DFT results

Formula; Case; Theory; Remark; Result
a-Si3N4 slab terminated by NH2 (4.3 nm⁻²) and NH (4.3 nm⁻²); "reaction N-H* + HfCp2Me2 → N-Hf(C5H5)2Me* + CH4 (HfCp2Me2 = bis(cyclopentadienyl)dimethylhafnium) at a full inhibitor layer of acetic acid (bound by AcOH + NH2* → C2H3O2* + NH3; 4.3 per nm²), less one molecule per cell,, A = 1.16 nm², P = 10 Pa"; transition-state theory on rev-vdW-DF2//r2SCAN+rVV10; "not checked against measurements; its edge-sharing tetrahedra may be unusually reactive; one patch of a glass that a learned potential made; the slab has a lower form; with estimated vibrations"; "Arrhenius activation energy for reaction from the adsorbed state (250 °C) 1.62 eV; log k (base 10, k in s⁻¹) for the surface reaction from the adsorbed state at 250 °C -5.0; log10 of the backward rate constant (s⁻¹) at 250 °C -9.2; lg of the reactive collision probability at the surface at 250 °C -16.1"
SiOCH model surface of methylated a-SiO2 (2.8 Si-CH3/nm², 1.4 OH/nm²); reaction O-H* + SiMe(NMe2)3 → O-SiMe(NMe2)2* + HNMe2 (SiMe(NMe2)3 = tris(dimethylamino)(methyl)silane), A = 1.45 nm², P = 10 Pa; transition-state theory on r2SCAN+rVV10; "this method missed its lab check on sticking probabilities; one patch of a glass that a learned potential made; the slab may have a lower form"; "Arrhenius activation energy for reaction from the adsorbed state (250 °C) 0.67 eV; log10(ν / s⁻¹) of the reaction out of the adsorbed state at 250 °C 10.6; log k (base 10, k in s⁻¹) for the surface reaction from the adsorbed state at 250 °C 4.2; log10 of the backward rate constant (s⁻¹) at 250 °C -2.3; lg of the reactive collision probability at the surface at 250 °C -6.6"
amorphous Al2O3 surface bearing 7.2 OH groups per nm²; "reaction [C5H7O2]* + Mo(CO)6 → [C5H7O2]Mo(CO)5* + CO at a full inhibitor layer of acetylacetone (enol) (bound by Hacac + OH* → C5H7O2* + H2O; 3.6 per nm²), A = 1.11 nm², P = 10 Pa"; transition-state theory on ωB97M-V//r2SCAN+rVV10; "not checked against measurements; one patch of a glass that a learned potential made; the slab has a lower form; with estimated vibrations"; "Arrhenius activation energy for reaction from the adsorbed state (250 °C) 1.22 eV; log k (base 10, k in s⁻¹) for the surface reaction from the adsorbed state at 250 °C 1.2; log10 of the backward rate constant (s⁻¹) at 250 °C 8.7; lg of the reactive collision probability at the surface at 250 °C -11.3"